Simulation summary

compound, space group, functional, remark, result
TaV2Sb, "Ama2, orthorhombic", DFT-r2SCAN, "metallic, and in good metals electrons carry most of the heat", "Pugh's ratio B/G 2.03; longitudinal speed of sound 5.30 km/s; vt 2.89 km/s; average speed of sound 3.22 km/s; θD 381 K; κph,min 0.97 W m-1 K-1"
C14H13NO, "Pc, monoclinic", r2SCAN+rVV10, -, H–O nearest-neighbor distance 1.01 Å; H–N nearest-neighbor distance 1.02 Å; C–H nearest-neighbor distance 1.08 Å; minimum C–C interatomic distance 1.35 Å; C–O nearest-neighbor distance 1.37 Å
CaRhN, "P4/mmm, tetragonal", DFT-r2SCAN, "metallic, and in good metals electrons carry most of the heat", "Pugh's ratio B/G 2.11; longitudinal speed of sound 5.85 km/s; vt 3.15 km/s; average speed of sound 3.52 km/s; θD 415 K; κph,min 1.1 W m-1 K-1"
NbMoIr6, "P-6m2, hexagonal", DFT-r2SCAN, -, minimum Ir–Ir interatomic distance 2.71 Å; Mo–Ir nearest-neighbor distance 2.72 Å; Nb–Ir nearest-neighbor distance 2.74 Å
BaRuIn2Ga, "P4/mmm, tetragonal", DFT-r2SCAN, -, volume-normalised absorption cross-section of a small spherical particle in water over 400–700 nm 11 μm²/μm³; volume-normalised absorption cross-section of a small spherical particle in water over 700–1350 nm 3.6 μm²/μm³
Na3B5O9·H2O, "Pca21, orthorhombic", DFT-r2SCAN, -, me* along c 0.57 m₀; electron effective mass along the b axis 0.58 m₀; me* along a 0.61 m₀
SrLaNiRuO6, "Pc, monoclinic", r2SCAN+U, -, average spin moment per Ni atom including induced moments 2 Bohr magnetons; average spin moment per Ru atom including induced moments 3 Bohr magnetons
Sc2TaCo3, "Cmmm, orthorhombic", DFT-r2SCAN, -, Ta quadrupolar coupling constant CQ (absolute value) 632 MHz; frequency of the uppermost Ta NQR line 123 MHz
ScFe6Ga6, "Immm, orthorhombic", DFT-r2SCAN, -, real dielectric function ε1(633 nm) -1.0; Im(ε) at 633 nm 21
Y6Ru5Rh, Immm, DFT-r2SCAN, -, 450 nm reflectance 35 %; 550 nm reflectance 43 %; 633 nm reflectance 49 %; 650 nm reflectance 50 %
Sr2HgSbP, "Cmc21, orthorhombic", r2SCAN+rVV10 shifted to the HSE06 gap, -, "index of refraction for a-polarized light (589 nm) 4.17; n (E ∥ b, λ = 589 nm) 3.59; index of refraction for c-polarized light (589 nm) 3.94"
FeSn2, C2/m, r2SCAN + SOC, -, magnetic polarization J (spin only) 0.42 T
MnSn2O2Br2, "C2/m, monoclinic", r2SCAN+U+rVV10, -, electron mass 8° off the a-axis 0.22 m₀; electron effective mass along the b axis 0.54 m₀; electron m* at 8° relative to the a–b plane normal 1.2 m₀
C16H16Cl2O2Sn, "Cc, monoclinic", DFT-HSE06, -, calculated electronic band gap 5.20 eV
SrSbAs, P21/m, r2SCAN+rVV10, -, DOS(EF) (with SOC) 0.28 per eV per atom
Ag5In2Sn2, "P-1, triclinic", DFT-r2SCAN, -, real dielectric function ε1(633 nm) -25; Im(ε) at 633 nm 26